Within DFT (r2SCAN), Hf3ZrCN3 (space group Pm-3m, no. 221) (under biaxial strain of -0.8% in the (110) plane) (remark: without LO-TO splitting) is found to have a top optical phonon of 587 cm⁻¹.

Within PBE0, K2TiF4Cl2 (space group C2/m, no. 12) is found to have an elastic Debye temperature of 229.5 K.

Within DFT (r2SCAN), InAsS (space group P21/m) (+2.4% uniaxial strain along [100], other dimensions held) (remark: without LO-TO splitting) is found to have a top optical phonon of 292 cm⁻¹.

Ti2PtN (space group R-3m, no. 166) was studied in HISS, where its volume equals 12.4 Å³ per atom.

Within DFT (r2SCAN), HgZn5Se6 (space group C222, no. 21) (remark: doubtful) is found to have a mean lattice thermal conductivity at 300 K of 3.599 W/(m K) and a mean lattice thermal conductivity at 300 K with a single isotope of each element of 3.679 W/(m K).

Within r2SCAN+D3(BJ), HfSn2Se6 (space group R-3, no. 148) (+1.2% uniaxial strain parallel to [11-20]) is found to have a theoretical band gap of 0.34 eV.

Within DFT (r2SCAN), Y3LuB4 (space group Cm, no. 8) is found to have a shortest distance from Y to its first shell of neighbours of 2.612 Å and a longest distance from Y to its first shell of neighbours of 2.723 Å.

Within hybrid DFT (HSE06), Pb6Bi3IBr2 (space group C2/m) is found to have an energy of formation of -0.32 eV per atom.

AgCu5 (space group P4/mmm, no. 123) (under 10 GPa) was studied in DFT (r2SCAN) (remark: without LO-TO splitting), where its top optical phonon equals 278 cm⁻¹.

Within r2SCAN+D3(BJ), Bi2ScAlO6 (space group R3, no. 146) (under biaxial strain of -0.75% in the (0001) plane) is found to have an energy relative to the unstrained cell of 1.543 meV/atom and a mean in-plane stress, positive in tension of -2.687 GPa.

ordered KNa0.5Li0.5ZnS2 (space group C222, no. 21) was studied in DFT (r2SCAN), where its energy of formation equals -1.22 eV per atom.

Within DFT (LDA), Ba2Nb2O7 (space group C2/m, no. 12) is found to have a hole mass (harmonic mean over directions) of 2.323 m_e.